Simulation summary

bare monoclinic HfO2(001), Cl atom (bonded to Al, and to Hf of the surface) of intact adsorbed AlMe2Cl, coverage 0.95 per nm²; r²SCAN+rVV10 (remark: the surface is metastable, as it has a lower form; a bond of the surface opens); Cl-Al bond distance: 2.43 Å; length of the Cl-Hf bond to the substrate: 2.46 Å; z coordinate relative to the highest non-hydrogen atom of the slab without adsorbate: 1.3 Å
bare CoSi2(111) slab whose topmost trilayer is Si–Co–Si, Cl atom (in AlCl2; bonded to Al; one of 2 alike) of reacted AlMeCl2 (split into AlCl2 (on Co) and CH3 (on Si)), adsorbed at an areal density of 0.91/nm²; r²SCAN+rVV10 (remark: other products may be lower); Cl-Al bond distance: 2.11 Å; z coordinate relative to the highest non-hydrogen atom of the slab without adsorbate: 3.1 Å
hydroxyl-terminated alpha-Al2O3(0001) with 5.1 terminal and 5.1 bridging OH groups per square nanometer, Cl atom (bonded to Al of the surface; accepting an H bond from O) of reacted SiH2Cl2 (split into ClH3OSi (with OH from the slab, with no bond to the surface) and Cl (on Al)), adsorbed at an areal density of 0.73/nm²; r²SCAN+rVV10 (remark: other products may be lower); length of the Cl-Al bond to the substrate: 2.14 Å; H···A hydrogen-bond length (accepted from O): 2.57 Å; z coordinate relative to the highest non-hydrogen atom of the slab without adsorbate: 0.3 Å